Simulation summary

1. tetragonal BaAl2TiO6 [P4/mmm]: vdW-DF-C09 ΔHf -2.9 eV/atom
2. tetragonal Ti2PtCo [P4/mmm]: PET-OMat-S (machine-learned potential) ΔHf -0.6 eV/atom
3. hexagonal BaLu2Hf [P-6m2]: PBEsol ΔHf 0.2 eV/atom
4. tetragonal Pb2Ir2O5 [P4/mmm]: SCAN (remark: doubtful: it includes the strain energy of another functional's geometry) ΔHf -0.6 eV/atom
5. rhombohedral ZrVC2 [R-3m]: PET-OMat-S (machine-learned potential) ΔHf -0.6 eV/atom
6. monoclinic ordered Ga1.5Al0.5O3 [Cm]: PBE+D3 (remark: doubtful: it includes the strain energy of another functional's geometry) ΔHf -2.1 eV/atom
7. cubic PtCuAl [F-43m]: PET-OMat-S (machine-learned potential) ΔHf -0.3 eV/atom
8. hexagonal Ti3Co3Ge2Si [P-6]: revTPSS (remark: doubtful: it includes the strain energy of another functional's geometry) ΔHf -0.7 eV/atom
9. YSc4GaN6 [P4mm]: PBE (remark: doubtful: it includes the strain energy of another functional's geometry) ΔHf -1.5 eV/atom
10. PbCdSSe [R3m]: vdW-DF-C09 ΔHf -0.6 eV/atom
11. trigonal HfW2N3 [P-3m1]: PBEsol ΔHf -0.6 eV/atom
12. trigonal MoNb2CN2 [P3m1]: PET-OMAD-S (machine-learned potential) ΔHf -0.7 eV/atom
13. TaNb3 [Pm-3n]: PW91 ΔHf 0.1 eV/atom
14. trigonal ZrSn4S10 [P-3m1]: MACE-MPA-0+D3(BJ) (machine-learned potential) ΔHf -0.8 eV/atom
15. tetragonal LuPb2TaO6 [P4/mmm]: AM05 (remark: doubtful: it includes the strain energy of another functional's geometry) ΔHf -2.4 eV/atom
16. orthorhombic Cs2Pb2Br3I3 [Cmmm]: PBEsol ΔHf -1.3 eV/atom
17. LaTiBiO6 [P312]: SevenNet-l3i5 (machine-learned potential) ΔHf -2.3 eV/atom
18. tetragonal Sr2BiNbO6 [P4/mmm]: r²SCAN (remark: doubtful: it includes the strain energy of another functional's geometry) ΔHf -2.5 eV/atom
19. alpha-GeSe [Pnma]: LDA ΔHf -0.2 eV/atom [measured: formation enthalpy = -50.3 kJ/mol (298.15 K, fluorine combustion calorimetry)]
20. trigonal ordered In0.5Ga0.5As [P3m1]: r²SCAN (remark: doubtful: it includes the strain energy of another functional's geometry) ΔHf -0.4 eV/atom
21. hexagonal ordered Na0.5Li0.5Se [P63/mmc]: PBEsol ΔHf -0.8 eV/atom
22. tetragonal SbMnO3 [I4mm]: vdW-DF-cx (remark: doubtful: it includes the strain energy of another functional's geometry) ΔHf -1.4 eV/atom
23. cubic TaTi3 [Fm-3m]: PBEsol (remark: doubtful) ΔHf 0.1 eV/atom
24. monoclinic HfSnO4 [P2/c]: PBEsol (remark: doubtful: it includes the strain energy of another functional's geometry) ΔHf -2.7 eV/atom